α-quartz SiO₂ (P3₂21, #154), vacancy–vacancy defect pair (VO–VSi), charge -2, atom: Si with 4 O at 1.54 to 1.68 Å, 3.0 Å from the defect / r2SCAN meta-GGA / net Bader charge on Si in the ground state: 3.18 e / shift in the QTAIM atomic charge of Si from its value in the defect-free crystal: -0.05 e
CH₂CO* → CH₂C* + O* on Co(0001) / harmonic transition-state theory on rev-vdW-DF2 (remark: this method missed its lab check on barriers) / log10 k_fwd (s⁻¹) at 200 °C: 4.2 / log10 k_fwd (s⁻¹) at 300 °C: 5.8 / log10 k_fwd (s⁻¹) at 400 °C: 6.9 / log10 of the backward rate constant in site⁻¹ s⁻¹ at 300 °C and unit coverages: -0.4 / log10 of the reactive sticking probability at 300 °C: -0.1
Mo(110), with half a layer of O in threefold hollows (2×1), N atom (in C2H6N; bonded to 2 C, and to 2 Mo of the surface) of the adsorbed product of the step Ti(NMe2)4 → Ti(NMe2)3* + NMe2*, coverage 0.89 per nm² / r²SCAN+rVV10 (remark: the product may have lower forms) / shortest N–C bond length: 1.46 Å / largest bond length d(N–C): 1.47 Å / distance from N to the nearest surface Mo atom: 2.13 Å / N-Mo bond length to surface (max): 2.21 Å / perpendicular height above the outermost heavy atom of the adsorbate-free substrate: 0.7 Å
wurtzite GaN (P63mc), Mg migration by the interstitial mechanism, path: the lowest for long-range travel, charge +2 / r2SCAN meta-GGA (remark: not checked against measurements) / migration barrier Em: 2.04 eV
SiH₃F* → SiH₂F* + H* on Rh(111) / RPBE//rev-vdW-DF2 (remark: it probably has a faster way to split; no saddle was found on the path; a reactant or product has no intact minimum; further bonds break past the saddle) / maximum energy along the proposed reaction path, relative to the gas-phase reactant: 0.06 eV
gas-phase reaction TiCp2Me2 + HF → TiCpMe2F + CpH / ωB97M-V//PBE0-D3(BJ) (remark: not checked against measurements) / reaction enthalpy change, ΔH_rxn (298 K): -42.8 kJ/mol / ΔrG (298 K, 1 bar): -62 kJ/mol / ΔrG (500 K, 1 bar): -75 kJ/mol / ΔrG (700 K, 1 bar): -87 kJ/mol
Ru(0001), with a quarter layer of O in hcp hollows (2×2), C atom (in C3H9Si; bonded to 3 H and Si; one of 3 alike) of reacted SiHMe3 (split into C3H9Si (on O) and H (on Ru)), coverage 0.99 per nm² / r²SCAN+rVV10 (remark: other products may be lower) / d(C–H): 1.09 Å / d(C–Si): 1.86 Å / perpendicular height above the outermost heavy atom of the adsorbate-free substrate: 2.5 Å
β-Ga2O3 (C2/m), Al on Ga's site next to interstitial O, charge +1, spin 1/2, on the Ga site with 6 O at a mean 2.00 Å, about C1 symmetry, nucleus: O with 3 Ga at 1.79 to 1.92 Å, 3.55 Å from the atom with the most spin / r²SCAN on HSE06 geometries / ¹⁷O CQ: 6.57 MHz / Voronoi spin population of the atom: 0.018 electrons
the gas-phase dissociative electron attachment e⁻ + Ta(CH2Ph)Cl4 → TaCl4 + CH2Ph⁻ / B2GP-PLYP-D3(BJ)//ωB97X-D3(BJ) (remark: not checked against measurements) / reaction threshold energy from thermochemistry at 0 K: 1.43 eV
amorphous Si₃N₄ with surface densities of 4.3 NH₂ and 4.3 NH per nm², reaction [C2F3O2]* + MoCl5 → Cl* + [C2F3O2]MoCl4 at a full inhibitor layer of CF3COOH (bound by CF3COOH + NH2* → C2O2F3* + NH3; 3.4 per nm²), surface cell area 1.16 nm², p = 10 Pa / transition-state theory on HSE06-D3(BJ)//r²SCAN+rVV10 (remark: not checked against measurements; its edge-sharing tetrahedra may be unusually reactive; one patch of a glass that a learned potential made; the slab has a lower form; with estimated vibrations) / log10 of net reaction events per site per second at 250 °C, disregarding competing reactions: -18.0 / log10 of net reaction events per site per second at 400 °C, disregarding competing reactions: -14.5 / log10 of net reaction events per site per second at 550 °C, disregarding competing reactions: -12.2
gaseous IrO3, name: iridium trioxide / PBE0-D3(BJ)//ωB97X-D3(BJ) (remark: not checked against measurements) / EA_v: 3.00 eV / AEA: 3.22 eV
(433) twinning boundary of C11b WSi₂ / r²SCAN + Landauer transport (remark: this method missed its lab check on pure metals' clean boundaries; sensitive to the cell, as the crystal has few channels) / AR: 15.5 fΩ m² / R̄: 68.2 % / Landauer conductance divided by cross-sectional area: 0.04412 ×10¹⁵ S/m²
one Cr atom on suspended single-layer 1H-MoS₂ with a pair of neighbouring V_S in the upper face / r²SCAN+rVV10 (remark: this method missed its lab check) / binding energy at the most stable site, relative to the free atom (positive = bound): 2.94 eV / transition-state energy for penetration relative to the free atom: 0.18 eV / most favourable site energy per Cr atom relative to bulk Cr: 0.80 eV / E_f of the penetration transition state (μ_Cr = bulk Cr): 3.93 eV / energy relative to an adatom on the pristine sheet at its deepest site: -1.57 eV / relative energy of the pass-through transition state (zero: adatom on pristine sheet): 1.55 eV
RuAl (Pm-3m), free-standing 0.75 nm thick (100) film, 5 atomic layers, both faces Al-terminated, 300 K, current along [011] / RPBE on rescaled r²SCAN geometries (remark: not checked against measurements) / Sharvin conductance per unit width with EF shifted by -0.2 eV: 5.92 G₀/nm / Sharvin conductance per unit width with EF shifted by -0.1 eV: 5.08 G₀/nm / Sharvin conductance per unit width with EF shifted by +0.1 eV: 4.24 G₀/nm / Sharvin conductance per unit width with EF shifted by +0.2 eV: 3.96 G₀/nm
hexagonal VN (P-6m2, #187), vacancy-assisted ruthenium migration, on the V sublattice, in a pair with one V vacancy / optB86b-vdW on r²SCAN geometries (remark: the same calculation in r2SCAN missed its lab check) / diffusion activation energy at constant vacancy concentration: 2.44 eV
anatase TiO2 with 1 Y for Ti and 1 P for Ti in 8 formula units, lowest arrangement found, stress-free, space group Cm, the ideal anatase cell's axes a ≤ b / DFT-LDA (remark: the same calculation in r2SCAN+rVV10 missed its lab check; the anatase cell is partly reconstructed) / soft-mode wavenumber along a: 55 cm^-1 / soft-mode wavenumber along b: 64 cm^-1 / soft phonon frequency for polarization along c: 186 cm^-1 / soft-mode fraction of the ionic dielectric tensor component ε_ion,aa: 0.11 / soft-mode fraction of the ionic dielectric constant along b: 0.19 / c-axis soft-mode contribution normalized to the c-axis ionic dielectric constant: 0.23